vdW-DF3-opt1 predicts that STi in P63/mmc, no. 194 has a lowest zone-center optical phonon frequency (negative if imaginary) of 250.4 cm⁻¹.
optPBE-vdW gives AlScZr2 in I-4m2, no. 119 a ρλ figure of merit for basal-plane transport of 24.36 10⁻¹⁶ Ω m² and a ρ × λ parallel to the c axis of 21.14 10⁻¹⁶ Ω m².
r2SCAN+SOC gives Y2Sc2Si2N in I4/mmm (on the lattice of Y2Sc2Ge2N) a mean density of states in a window of roughly ±0.2 eV centred on EF of 0.797 states/eV per atom.
HISS predicts that Co7Ir in Fm-3m, no. 225 (cell parameters taken from IrRh7) (remark: doubtful: the run may have ended in a false, metastable or unconverged electronic or spin state) has a magnetic moment per atom of 1.94 μ_B/atom.